| Crystal | System | Method | Remark | Result |
|---|---|---|---|---|
| one antimony atom incorporated in delta-phase Ni2Si at the silicon lattice site 3.1 Å below the (100) surface terminated by nickel | unit cell with b < a < c | r²SCAN+rVV10 on rescaled rev-vdW-DF2 geometries | the same calculation in rev-vdW-DF2 missed its lab check on pure metals; the clean slab may be magnetic | substitution energy (Sb taken from gaseous SbH3 minus 3/2 H2, Si returned to solid Si) 0.60 eV |
| single B-for-Pt substitution in the uppermost atomic plane of Pt(111) | B does not stay on-site when relaxed | rev-vdW-DF2 | this method missed its lab check on pure metals | substitution energy (B taken from gaseous BH3 minus 3/2 H2, Pt returned to solid Pt) -1.02 eV; segregation energy (from the like site 4.6 Å deep, negative if this site is favored) -0.12 eV |
| substitutional Sb impurity at a lattice site 4.1 Å beneath the (111) surface of Cu | - | RPBE on rescaled rev-vdW-DF2 geometries | the same calculation in rev-vdW-DF2 missed its lab check on pure metals | substitution energy (Sb taken from gaseous SbH3 minus 3/2 H2, Cu returned to solid Cu) -0.39 eV |
| Sb-doped stepped Mo(321) (one dopant atom on the Mo site 4.0 Å below the surface) | - | BEEF-vdW on rescaled rev-vdW-DF2 geometries | the same calculation in rev-vdW-DF2 missed its lab check on pure metals | substitution energy (Sb taken from gaseous SbH3 minus 3/2 H2, Mo returned to solid Mo) -0.50 eV |